r2SCAN + spin-orbit coupling gives CaSn3 [Pm-3m] (r2SCAN structure) (remark: the lattice has imaginary phonons at 295 K in one or more functionals) a mean Fermi velocity of 10.0 ×10⁵ m/s.